Simulation summary

BaSrCl4 (P4/mmm); DFT-PBEsol; lowest optical phonon at the zone centre (negative if imaginary): 70.55 cm⁻¹; mean electronic relative permittivity: 3.024; long-wavelength refractive index (mean over directions): 1.739; birefringence (extraordinary less ordinary index): 0.006
tantalum tetratelluride (P4/mcc); DFT-PBE; lowest optical phonon at the zone centre (negative if imaginary): 63.05 cm⁻¹
hafnium molybdenum nitride HfMoN$_{2}$ (P$\bar{6}$m2); DFT-PBEsol; lowest optical phonon at the zone centre (negative if imaginary): 156.6 cm⁻¹
wurtzite aluminum nitride (P6$_{3}$mc), -1% uniaxial strain along [11-20]; DFT (LDA); lowest optical phonon at the zone centre (negative if imaginary): 236.3 cm⁻¹